Relaxed structures from a DFT study of SiCl3 adsorbed on Si-terminated NiSi2(111) precovered with 15.6 Ni per nm²

They can include metastable forms and reference structures, such as a clean host or a free molecule. Learned potentials proposed many of the starting structures, and made any amorphous part.

A slab (Cl3Ni54Si73), relaxed in rev-vdW-DF2 with the first 54 atoms held:
130
Lattice="11.5344 0 0 -5.7672 9.9891 0 0 0 30" pbc="T T F"
Si 0 2.22 6
Si 3.845 2.22 6
Si 7.69 2.22 6
Si -1.922 5.55 6
Si 1.922 5.55 6
Si 5.767 5.55 6
Si -3.845 8.879 6
Si 0 8.879 6
Si 3.845 8.879 6
Ni 1.922 1.11 6.785
Ni 5.767 1.11 6.785
Ni 9.612 1.11 6.785
Ni 0 4.44 6.785
Ni 3.845 4.44 6.785
Ni 7.69 4.44 6.785
Ni -1.922 7.769 6.785
Ni 1.922 7.769 6.785
Ni 5.767 7.769 6.785
Si 0 0 7.57
Si 3.845 0 7.57
Si 7.69 0 7.57
Si -1.922 3.33 7.57
Si 1.922 3.33 7.57
Si 5.767 3.33 7.57
Si -3.845 6.659 7.57
Si 0 6.659 7.57
Si 3.845 6.659 7.57
Si 1.922 1.11 9.139
Si 5.767 1.11 9.139
Si 9.612 1.11 9.139
Si 0 4.44 9.139
Si 3.845 4.44 9.139
Si 7.69 4.44 9.139
Si -1.922 7.769 9.139
Si 1.922 7.769 9.139
Si 5.767 7.769 9.139
Ni 0 0 9.924
Ni 3.845 0 9.924
Ni 7.69 0 9.924
Ni -1.922 3.33 9.924
Ni 1.922 3.33 9.924
Ni 5.767 3.33 9.924
Ni -3.845 6.659 9.924
Ni 0 6.659 9.924
Ni 3.845 6.659 9.924
Si 0 2.22 10.709
Si 3.845 2.22 10.709
Si 7.69 2.22 10.709
Si -1.922 5.55 10.709
Si 1.922 5.55 10.709
Si 5.767 5.55 10.709
Si -3.845 8.879 10.709
Si 0 8.879 10.709
Si 3.845 8.879 10.709
Si -1.909 3.324 12.28
Si 1.936 3.324 12.28
Si 5.78 3.326 12.283
Si 0.014 6.65 12.294
Si -3.834 6.651 12.282
Si 3.86 6.651 12.282
Si -5.753 9.982 12.282
Si -1.91 9.982 12.292
Si 1.937 9.982 12.292
Ni 0.014 2.217 13.027
Ni 3.856 2.22 13.041
Ni 7.705 2.223 13.039
Ni -1.919 5.536 13.043
Ni 1.946 5.536 13.042
Ni 5.78 5.544 13.049
Ni -3.837 8.868 13.041
Ni 0.014 8.872 13.044
Ni 3.866 8.868 13.039
Si 1.927 1.104 13.909
Si 5.782 1.107 13.92
Si 9.633 1.105 13.908
Si 0.013 4.435 13.915
Si -1.91 7.758 13.926
Si 1.938 7.758 13.923
Si 3.863 4.433 13.962
Si 7.696 4.434 13.963
Si 5.781 7.761 13.959
Si 0.015 2.227 15.377
Si 3.841 2.196 15.376
Si 7.727 2.201 15.375
Si -1.909 5.532 15.387
Si 1.939 5.535 15.385
Si 5.781 5.542 15.381
Si -3.824 8.876 15.381
Si 0.015 8.875 15.405
Si 3.857 8.876 15.379
Ni 1.916 1.101 16.149
Ni 9.656 1.1 16.146
Ni 5.79 1.124 16.159
Ni 0.02 4.433 16.154
Ni 3.893 4.419 16.233
Ni 7.679 4.424 16.234
Ni -1.909 7.744 16.167
Ni 1.95 7.748 16.164
Ni 5.789 7.744 16.227
Ni 0.014 2.226 17.598
Ni 3.821 2.196 17.586
Ni 7.748 2.199 17.584
Ni -1.901 5.52 17.6
Ni 1.934 5.522 17.598
Ni 5.783 5.564 17.633
Ni -3.819 8.902 17.591
Ni 0.016 8.882 17.624
Ni 3.854 8.902 17.588
Si 5.785 3.268 17.805
Si -3.794 6.68 17.981
Si 3.83 6.681 17.976
Si 0.017 0.005 18.133
Si -1.907 3.326 18.175
Si 1.94 3.326 18.166
Si 0.017 6.65 18.184
Si 1.938 9.984 18.234
Si -1.902 9.984 18.251
Ni 1.927 1.109 18.724
Ni 5.785 1.139 18.701
Ni 9.639 1.108 18.723
Ni 0.017 4.432 18.725
Ni -1.914 7.753 18.714
Ni 1.947 7.753 18.713
Ni 3.932 4.454 18.82
Ni 7.632 4.453 18.821
Ni 5.783 7.791 18.79
Si 5.778 5.248 19.99
Cl 5.773 7.134 21.023
Cl 4.141 4.29 21.128
Cl 7.422 4.309 21.129

A slab (Cl3Ni54Si73), relaxed in rev-vdW-DF2 with the first 54 atoms held:
130
Lattice="11.5344 0 0 -5.7672 9.9891 0 0 0 30" pbc="T T F"
Si 0 2.22 6
Si 3.845 2.22 6
Si 7.69 2.22 6
Si -1.922 5.55 6
Si 1.922 5.55 6
Si 5.767 5.55 6
Si -3.845 8.879 6
Si 0 8.879 6
Si 3.845 8.879 6
Ni 1.922 1.11 6.785
Ni 5.767 1.11 6.785
Ni 9.612 1.11 6.785
Ni 0 4.44 6.785
Ni 3.845 4.44 6.785
Ni 7.69 4.44 6.785
Ni -1.922 7.769 6.785
Ni 1.922 7.769 6.785
Ni 5.767 7.769 6.785
Si 0 0 7.57
Si 3.845 0 7.57
Si 7.69 0 7.57
Si -1.922 3.33 7.57
Si 1.922 3.33 7.57
Si 5.767 3.33 7.57
Si -3.845 6.659 7.57
Si 0 6.659 7.57
Si 3.845 6.659 7.57
Si 1.922 1.11 9.139
Si 5.767 1.11 9.139
Si 9.612 1.11 9.139
Si 0 4.44 9.139
Si 3.845 4.44 9.139
Si 7.69 4.44 9.139
Si -1.922 7.769 9.139
Si 1.922 7.769 9.139
Si 5.767 7.769 9.139
Ni 0 0 9.924
Ni 3.845 0 9.924
Ni 7.69 0 9.924
Ni -1.922 3.33 9.924
Ni 1.922 3.33 9.924
Ni 5.767 3.33 9.924
Ni -3.845 6.659 9.924
Ni 0 6.659 9.924
Ni 3.845 6.659 9.924
Si 0 2.22 10.709
Si 3.845 2.22 10.709
Si 7.69 2.22 10.709
Si -1.922 5.55 10.709
Si 1.922 5.55 10.709
Si 5.767 5.55 10.709
Si -3.845 8.879 10.709
Si 0 8.879 10.709
Si 3.845 8.879 10.709
Si -1.909 3.325 12.278
Si 1.938 3.321 12.287
Si 5.78 3.322 12.287
Si 3.859 6.65 12.289
Si -3.83 6.651 12.284
Si 0.012 6.65 12.284
Si -5.752 9.984 12.292
Si -1.909 9.981 12.282
Si 1.934 9.984 12.291
Ni 0.011 2.222 13.042
Ni 3.859 2.206 13.04
Ni 7.706 2.221 13.042
Ni -1.909 5.536 13.044
Ni 1.935 5.541 13.043
Ni 5.781 5.541 13.043
Ni -3.824 8.873 13.039
Ni 0.007 8.872 13.04
Ni 3.859 8.868 13.04
Si 1.929 1.106 13.925
Si 5.786 1.105 13.925
Si 9.626 1.102 13.923
Si 3.858 4.423 13.923
Si 1.926 7.764 13.924
Si 5.791 7.766 13.923
Si 0.021 4.436 13.963
Si 7.695 4.436 13.96
Si -1.909 7.756 13.951
Si 0.001 2.224 15.39
Si 3.861 2.181 15.399
Si 7.72 2.223 15.389
Si -1.907 5.521 15.369
Si 1.965 5.552 15.39
Si 5.755 5.553 15.389
Si -3.805 8.886 15.389
Si -0.008 8.884 15.39
Si 3.861 8.856 15.39
Ni 1.923 1.115 16.165
Ni 5.806 1.115 16.165
Ni 9.632 1.084 16.163
Ni 0.051 4.448 16.23
Ni 3.865 4.391 16.163
Ni 7.679 4.447 16.228
Ni -1.903 7.724 16.214
Ni 1.918 7.776 16.164
Ni 5.813 7.777 16.163
Ni 0.012 2.23 17.606
Ni 3.858 2.184 17.626
Ni 7.71 2.229 17.604
Ni -1.906 5.498 17.558
Ni 1.962 5.549 17.606
Ni 5.759 5.55 17.604
Ni 3.861 8.848 17.608
Ni -3.792 8.893 17.607
Ni -0.02 8.893 17.608
Si -3.824 6.654 18
Si 0.013 6.655 18.006
Si 5.785 3.325 18.142
Si -5.751 9.986 18.105
Si 1.939 9.985 18.11
Si -1.906 3.309 18.181
Si 1.936 3.326 18.151
Si 3.861 6.655 18.293
Si -1.905 9.968 18.311
Ni 1.92 1.107 18.737
Ni 5.8 1.109 18.735
Ni 9.627 1.093 18.716
Ni 3.861 4.422 18.725
Ni 1.911 7.771 18.712
Ni 5.81 7.771 18.711
Ni 0.013 4.441 18.827
Ni 7.704 4.441 18.826
Ni -1.906 7.682 18.799
Si -1.905 6.573 20.701
Cl -0.271 5.108 21.005
Cl 7.996 5.108 21.003
Cl -1.907 7.514 22.556

A slab (Cl3Ni54Si73), relaxed in rev-vdW-DF2 with the first 54 atoms held:
130
Lattice="11.5344 0 0 -5.7672 9.9891 0 0 0 30" pbc="T T F"
Si 0 2.22 6
Si 3.845 2.22 6
Si 7.69 2.22 6
Si -1.922 5.55 6
Si 1.922 5.55 6
Si 5.767 5.55 6
Si -3.845 8.879 6
Si 0 8.879 6
Si 3.845 8.879 6
Ni 1.922 1.11 6.785
Ni 5.767 1.11 6.785
Ni 9.612 1.11 6.785
Ni 0 4.44 6.785
Ni 3.845 4.44 6.785
Ni 7.69 4.44 6.785
Ni -1.922 7.769 6.785
Ni 1.922 7.769 6.785
Ni 5.767 7.769 6.785
Si 0 0 7.57
Si 3.845 0 7.57
Si 7.69 0 7.57
Si -1.922 3.33 7.57
Si 1.922 3.33 7.57
Si 5.767 3.33 7.57
Si -3.845 6.659 7.57
Si 0 6.659 7.57
Si 3.845 6.659 7.57
Si 1.922 1.11 9.139
Si 5.767 1.11 9.139
Si 9.612 1.11 9.139
Si 0 4.44 9.139
Si 3.845 4.44 9.139
Si 7.69 4.44 9.139
Si -1.922 7.769 9.139
Si 1.922 7.769 9.139
Si 5.767 7.769 9.139
Ni 0 0 9.924
Ni 3.845 0 9.924
Ni 7.69 0 9.924
Ni -1.922 3.33 9.924
Ni 1.922 3.33 9.924
Ni 5.767 3.33 9.924
Ni -3.845 6.659 9.924
Ni 0 6.659 9.924
Ni 3.845 6.659 9.924
Si 0 2.22 10.709
Si 3.845 2.22 10.709
Si 7.69 2.22 10.709
Si -1.922 5.55 10.709
Si 1.922 5.55 10.709
Si 5.767 5.55 10.709
Si -3.845 8.879 10.709
Si 0 8.879 10.709
Si 3.845 8.879 10.709
Si -1.909 3.317 12.29
Si 1.936 3.324 12.285
Si 5.781 3.324 12.285
Si -3.834 6.652 12.281
Si 0.016 6.652 12.281
Si 3.857 6.653 12.284
Si -5.757 9.979 12.287
Si -1.909 9.983 12.296
Si 1.939 9.98 12.287
Ni 0.02 2.207 13.041
Ni 3.858 2.224 13.044
Ni 7.697 2.207 13.041
Ni -1.909 5.546 13.031
Ni 1.933 5.545 13.04
Ni 5.783 5.545 13.04
Ni -3.842 8.865 13.044
Ni 0.024 8.866 13.043
Ni 3.857 8.871 13.051
Si 1.948 1.099 13.929
Si 5.768 1.1 13.93
Si 9.624 1.11 13.928
Si 0.006 4.426 13.913
Si 7.708 4.426 13.915
Si -1.909 7.77 13.918
Si 3.857 4.443 13.953
Si 1.945 7.756 13.966
Si 5.768 7.758 13.966
Si 0.051 2.187 15.398
Si 3.859 2.248 15.406
Si 7.669 2.19 15.4
Si 1.908 5.513 15.373
Si 5.81 5.515 15.374
Si -1.908 5.571 15.372
Si -3.854 8.859 15.391
Si 0.038 8.86 15.391
Si 3.857 8.905 15.396
Ni 1.979 1.081 16.173
Ni 5.748 1.082 16.174
Ni 9.631 1.148 16.168
Ni -0.024 4.399 16.151
Ni 7.75 4.401 16.154
Ni 3.864 4.475 16.218
Ni 1.97 7.726 16.234
Ni 5.756 7.729 16.234
Ni -1.904 7.787 16.158
Ni 0.048 2.195 17.624
Ni 7.667 2.193 17.626
Ni 3.86 2.27 17.634
Ni 1.894 5.505 17.572
Ni 5.824 5.506 17.573
Ni -1.907 5.56 17.588
Ni -3.862 8.861 17.606
Ni 0.047 8.863 17.606
Ni 3.858 8.898 17.604
Si 3.859 6.643 17.878
Si -1.908 9.985 18.04
Si -1.909 3.306 18.053
Si -3.828 6.66 18.157
Si 0.015 6.661 18.157
Si -5.752 9.965 18.246
Si 1.947 3.325 18.293
Si 5.772 3.327 18.302
Si 1.937 9.964 18.26
Ni 1.958 1.084 18.735
Ni 5.757 1.083 18.737
Ni 9.626 1.108 18.721
Ni -0.012 4.43 18.705
Ni 7.73 4.431 18.707
Ni -1.908 7.78 18.711
Ni 3.857 4.518 18.807
Ni 1.966 7.725 18.831
Ni 5.753 7.727 18.831
Si 3.868 5.587 20.733
Cl 2.231 7.046 21.012
Cl 5.501 7.05 21.011
Cl 3.872 4.655 22.591

A slab (Cl3Ni54Si73), relaxed in rev-vdW-DF2 with the first 54 atoms held:
130
Lattice="11.5344 0 0 -5.7672 9.9891 0 0 0 30" pbc="T T F"
Si 0 2.22 6
Si 3.845 2.22 6
Si 7.69 2.22 6
Si -1.922 5.55 6
Si 1.922 5.55 6
Si 5.767 5.55 6
Si -3.845 8.879 6
Si 0 8.879 6
Si 3.845 8.879 6
Ni 1.922 1.11 6.785
Ni 5.767 1.11 6.785
Ni 9.612 1.11 6.785
Ni 0 4.44 6.785
Ni 3.845 4.44 6.785
Ni 7.69 4.44 6.785
Ni -1.922 7.769 6.785
Ni 1.922 7.769 6.785
Ni 5.767 7.769 6.785
Si 0 0 7.57
Si 3.845 0 7.57
Si 7.69 0 7.57
Si -1.922 3.33 7.57
Si 1.922 3.33 7.57
Si 5.767 3.33 7.57
Si -3.845 6.659 7.57
Si 0 6.659 7.57
Si 3.845 6.659 7.57
Si 1.922 1.11 9.139
Si 5.767 1.11 9.139
Si 9.612 1.11 9.139
Si 0 4.44 9.139
Si 3.845 4.44 9.139
Si 7.69 4.44 9.139
Si -1.922 7.769 9.139
Si 1.922 7.769 9.139
Si 5.767 7.769 9.139
Ni 0 0 9.924
Ni 3.845 0 9.924
Ni 7.69 0 9.924
Ni -1.922 3.33 9.924
Ni 1.922 3.33 9.924
Ni 5.767 3.33 9.924
Ni -3.845 6.659 9.924
Ni 0 6.659 9.924
Ni 3.845 6.659 9.924
Si 0 2.22 10.709
Si 3.845 2.22 10.709
Si 7.69 2.22 10.709
Si -1.922 5.55 10.709
Si 1.922 5.55 10.709
Si 5.767 5.55 10.709
Si -3.845 8.879 10.709
Si 0 8.879 10.709
Si 3.845 8.879 10.709
Si -1.91 3.322 12.287
Si 1.937 3.323 12.284
Si 5.778 3.323 12.284
Si -3.834 6.654 12.284
Si 0.014 6.653 12.284
Si 3.857 6.652 12.282
Si -5.754 9.98 12.284
Si -1.909 9.981 12.297
Si 1.935 9.98 12.284
Ni 0.019 2.209 13.033
Ni 3.858 2.222 13.048
Ni 7.697 2.209 13.033
Ni -1.91 5.549 13.033
Ni 1.938 5.543 13.038
Ni 5.777 5.544 13.039
Ni -3.841 8.867 13.048
Ni 0.022 8.867 13.047
Ni 3.858 8.868 13.038
Si 1.942 1.098 13.93
Si 5.773 1.098 13.929
Si 9.624 1.113 13.905
Si 0.003 4.427 13.905
Si 7.711 4.427 13.907
Si -1.909 7.77 13.929
Si 3.856 4.437 13.956
Si 1.939 7.76 13.954
Si 5.775 7.761 13.956
Si 0.036 2.199 15.383
Si 3.859 2.219 15.405
Si 7.684 2.2 15.383
Si 1.901 5.524 15.362
Si 5.814 5.522 15.363
Si -1.908 5.564 15.383
Si -3.837 8.867 15.405
Si 0.019 8.868 15.406
Si 3.857 8.911 15.362
Ni 9.632 1.134 16.145
Ni -0.011 4.41 16.145
Ni 7.737 4.412 16.146
Ni 1.96 1.088 16.174
Ni 5.765 1.089 16.174
Ni 3.862 4.455 16.219
Ni 1.962 7.746 16.216
Ni 5.763 7.747 16.219
Ni -1.905 7.781 16.174
Si 3.86 6.651 17.525
Ni 0.029 2.203 17.6
Ni 7.688 2.201 17.6
Ni 3.86 2.256 17.631
Ni 1.888 5.515 17.562
Ni 5.829 5.513 17.563
Ni -1.907 5.56 17.6
Ni -3.869 8.848 17.631
Ni 0.053 8.848 17.632
Ni 3.858 8.927 17.562
Si -1.907 3.321 18.079
Si -1.906 9.979 18.148
Si 1.948 3.328 18.191
Si 5.773 3.329 18.196
Si -3.842 6.655 18.196
Si 0.029 6.657 18.204
Si -5.753 9.968 18.192
Si 1.939 9.965 18.204
Ni 1.94 1.099 18.719
Ni 5.777 1.1 18.719
Ni 9.626 1.114 18.707
Ni 0.004 4.426 18.707
Ni 7.716 4.424 18.708
Ni -1.909 7.766 18.719
Ni 3.857 4.602 18.824
Ni 2.086 7.675 18.822
Ni 5.633 7.678 18.824
Si 3.873 6.642 20.059
Cl 3.875 4.74 21.151
Cl 2.232 7.591 21.152
Cl 5.522 7.589 21.151
